* cassiterite (SnO2), Ga–Ga complex (Ga_{Sn}–Ga_{Sn}), most stable geometry for each charge state: r²SCAN (remark: the supercell may bias an open shell's anisotropy; not checked against measurements) algebraically smallest eigenvalue of P_ij, the elastic dipole tensor, in the -1 charge state with E_F at the valence-band edge (positive if the crystal expands) -15.8 eV, P_2 (principal elastic dipole components ordered P_1 ≤ P_2 ≤ P_3, positive = expansive), q = -1, E_F = E_VBM -12.3 eV, largest principal value of the elastic dipole tensor in charge state -1 with the Fermi level at the VBM (positive for lattice expansion) -6.1 eV
* bare ZrN(100), ordered monolayer of the carboxylic acid C9H18O2 (R-COOH → RCOO* + ½ H2, R = octyl), 4.77 molecules per nm², 1 per cell: BEEF-vdW on rev-vdW-DF2 geometries (remark: not checked against measurements) average reaction energy per adsorbate (uncoated surface and gas as reference, negative = favourable) -3.26 eV, bare-substrate work function 2.71 eV
* corundum (Al2O3), Zn–C complex (Zn_{Al}–C_{O}), spin-1 center in the -1 charge state, symmetry close to C1: r²SCAN on HSE06 geometries N↑ − N↓ summed over all Al atoms 0.12 electrons, N↑ − N↓ summed over all C atoms 1.40 electrons, N↑ − N↓ summed over all O atoms 0.39 electrons, N↑ − N↓ summed over all Zn atoms 0.09 electrons
* unmodified ZrO2(-111) in the monoclinic phase, ordered monolayer of the carboxylic acid C12H22O2 (R-COOH → RCOO* + H*, R = undec-10-enyl, H* on a surface anion), 4.51 molecules/nm², 2 per cell: rev-vdW-DF2 number of gauche defects in the chains 0 per cell, average number of bonds between adsorbate and surface, N_b 1.5 per molecule, average O–Zr bond length (molecule–surface) 2.22 Å